the gas-phase dissociative electron attachment e⁻ + Al(NEtMe)3 → Al(NEtMe)2⁻ + NEtMe
functional: ωB97M-V//ωB97X-D3(BJ)
remark: not checked against measurements
thermochemical threshold energy at 0 K: 2.73 eV

gas-phase dissociative ionization e⁻ + Hf(MeCp)(NMe2)2 → Hf(NMe2)2 + MeCp⁺ + 2 e⁻
functional: B2GP-PLYP-D3(BJ)//ωB97X-D3(BJ)
remark: not checked against measurements; a ground state's spin is unsure
thermochemical threshold energy at 0 K: 12.15 eV

gas-phase dissociative electron attachment e⁻ + BMe2(O2CH) → BMe2 + O2CH⁻
functional: CCSD(T)//ωB97X-D3(BJ)
remark: not checked against measurements
thermochemical threshold energy at 0 K: 2.24 eV

NiH⁻ + F dissociation channel of electron attachment to an isolated NiHF molecule
functional: PBE0-D3(BJ)//ωB97X-D3(BJ)
remark: not checked against measurements; a ground state's spin is unsure
thermochemical threshold energy at 0 K: 3.81 eV

gas-phase ion-pair formation e⁻ + Ta(tBu)Cl4 → TaCl4⁻ + tBu⁺ + e⁻
functional: ωB97M-V//ωB97X-D3(BJ)
remark: not checked against measurements; a ground state's spin is unsure
thermochemical threshold energy at 0 K: 6.53 eV

gas-phase dissociative electron attachment e⁻ + WOF4(OMe2) → WOF3(OMe2) + F⁻
functional: ωB97M-V//ωB97X-D3(BJ)
remark: not checked against measurements
thermochemical threshold energy at 0 K: 1.72 eV

MoClBr2⁺ + Cl + 2e⁻ channel in electron ionization of gaseous MoCl2Br2
functional: B2GP-PLYP-D3(BJ)//ωB97X-D3(BJ)
remark: not checked against measurements
thermochemical threshold energy at 0 K: 12.14 eV

the gas-phase dissociative ionization e⁻ + P(SH) → P + SH⁺ + 2 e⁻
functional: CCSD(T)//ωB97X-D3(BJ)
remark: not checked against measurements; a ground state's spin is unsure
thermochemical threshold energy at 0 K: 12.93 eV

the gas-phase dissociative electron attachment e⁻ + BMe(NMe2) → BMe + NMe2⁻
functional: PBE0-D3(BJ)//ωB97X-D3(BJ)
remark: not checked against measurements
thermochemical threshold energy at 0 K: 3.93 eV

the gas-phase dissociative ionization e⁻ + Zr(NH2)3 → Zr(NH2)2 + NH2⁺ + 2 e⁻
functional: CCSD(T)//ωB97X-D3(BJ)
remark: not checked against measurements; a ground state's spin is unsure
thermochemical threshold energy at 0 K: 15.65 eV

dissociative electron attachment to gas-phase SF producing S⁻ and F
functional: PBE0-D3(BJ)//ωB97X-D3(BJ)
remark: not checked against measurements
thermochemical threshold energy at 0 K: 1.56 eV

gas-phase dissociative ionization e⁻ + TeMe(vinyl) → Te(vinyl)⁺ + CH3 + 2 e⁻
functional: CCSD(T)//ωB97X-D3(BJ)
remark: not checked against measurements
thermochemical threshold energy at 0 K: 10.48 eV

gas-phase dissociative electron attachment e⁻ + Ru(acac)(cod) → Ru(cod) + acac⁻, acac: acetylacetonato, cod: 1,5-cyclooctadiene
functional: PBE0-D3(BJ)//ωB97X-D3(BJ)
remark: not checked against measurements
thermochemical threshold energy at 0 K: 1.47 eV

electron-induced heterolytic cleavage CHF3 → CHF2⁺ + F⁻ in the gas phase
functional: PBE0-D3(BJ)//ωB97X-D3(BJ)
remark: not checked against measurements
thermochemical threshold energy at 0 K: 10.85 eV

WCl4⁺ + S + 2e⁻ channel in electron ionization of gaseous WSCl4
functional: CCSD(T)//ωB97X-D3(BJ)
remark: not checked against measurements; some of this molecule's thresholds have a large triples correction
thermochemical threshold energy at 0 K: 12.23 eV

gas-phase dissociative electron attachment e⁻ + ZrCl3(NEtMe) → ZrCl3 + NEtMe⁻
functional: ωB97M-V//ωB97X-D3(BJ)
remark: not checked against measurements
thermochemical threshold energy at 0 K: 3.27 eV

the gas-phase dissociative electron attachment e⁻ + ScCp3 → ScCp2 + Cp⁻
functional: r2SCAN-D4//ωB97X-D3(BJ)
remark: not checked against measurements
thermochemical threshold energy at 0 K: 1.24 eV

e + NbO → Nb+ + O- + e (ion-pair production, gas phase)
functional: ωB97M-V//ωB97X-D3(BJ)
remark: not checked against measurements; unsure, as CCSD(T) disagrees; an atom's spin-orbit lowering may be too small
thermochemical threshold energy at 0 K: 12.49 eV

gas-phase dissociative ionization e⁻ + WF5(OtBu) → WF5 + OtBu⁺ (rearranged) + 2 e⁻
functional: ωB97M-V//ωB97X-D3(BJ)
remark: not checked against measurements
thermochemical threshold energy at 0 K: 9.78 eV

WO⁻ + O dissociation channel of electron attachment to an isolated WO2 molecule
functional: B2GP-PLYP-D3(BJ)//ωB97X-D3(BJ)
remark: not checked against measurements
thermochemical threshold energy at 0 K: 6.05 eV

W(OH)⁺ + O + 2e⁻ channel in electron ionization of gaseous WO(OH)
functional: B2GP-PLYP-D3(BJ)//ωB97X-D3(BJ)
remark: not checked against measurements
thermochemical threshold energy at 0 K: 15.17 eV

GaCl⁻ + O dissociation channel of electron attachment to an isolated GaOCl molecule
functional: CCSD(T)//ωB97X-D3(BJ)
remark: not checked against measurements
thermochemical threshold energy at 0 K: 2.97 eV

dissociative electron capture by CF3CHFCHF2 in the gas phase giving CF3CHF + CHF2⁻, parent molecule: 1,1,1,2,3,3-hexafluoropropane
functional: B2GP-PLYP-D3(BJ)//ωB97X-D3(BJ)
remark: not checked against measurements
thermochemical threshold energy at 0 K: 3.18 eV

gas-phase ion-pair formation e⁻ + FeCpMe(CO) → FeCp(CO)⁺ + CH3⁻ + e⁻
functional: r2SCAN-D4//ωB97X-D3(BJ)
remark: not checked against measurements; a ground state's spin is unsure
thermochemical threshold energy at 0 K: 9.41 eV

gas-phase dissociative ionization e⁻ + Ti(OMe)4(OH2) → Ti(OMe)3(OH2)⁺ + OCH3 + 2 e⁻
functional: PBE0-D3(BJ)//ωB97X-D3(BJ)
remark: not checked against measurements
thermochemical threshold energy at 0 K: 9.01 eV

polar dissociation of an isolated CuCl(CO) molecule to CuCl⁻ and CO⁺ by electron impact
functional: ωB97M-V//ωB97X-D3(BJ)
remark: not checked against measurements
thermochemical threshold energy at 0 K: 14.54 eV

non-resonant production of the fragment ion pair Au⁻ + PH3⁺ by electron impact on gaseous Au(PH3)
functional: r2SCAN-D4//ωB97X-D3(BJ)
remark: not checked against measurements
thermochemical threshold energy at 0 K: 8.59 eV

dissociative electron ionisation of an isolated ZrCl4(PH3) molecule into ZrCl4⁺, neutral PH3 and 2 outgoing electrons
functional: PBE0-D3(BJ)//ωB97X-D3(BJ)
remark: not checked against measurements
thermochemical threshold energy at 0 K: 11.56 eV

the gas-phase dissociative ionization e⁻ + B(O)Me → BO⁺ + CH3 + 2 e⁻
functional: ωB97M-V//ωB97X-D3(BJ)
remark: not checked against measurements
thermochemical threshold energy at 0 K: 17.99 eV

gas-phase dissociative ionization e⁻ + MoO2(NEt2) → MoO2 + NEt2⁺ (rearranged) + 2 e⁻
functional: r2SCAN-D4//ωB97X-D3(BJ)
remark: not checked against measurements
thermochemical threshold energy at 0 K: 9.03 eV

the gas-phase dissociative ionization e⁻ + GaMe2I → GaMeI + CH3⁺ + 2 e⁻
functional: ωB97M-V//ωB97X-D3(BJ)
remark: not checked against measurements
thermochemical threshold energy at 0 K: 12.87 eV

the gas-phase dissociative ionization e⁻ + SnF4(CO) → SnF4 + CO⁺ + 2 e⁻
functional: ωB97M-V//ωB97X-D3(BJ)
remark: not checked against measurements
thermochemical threshold energy at 0 K: 14.46 eV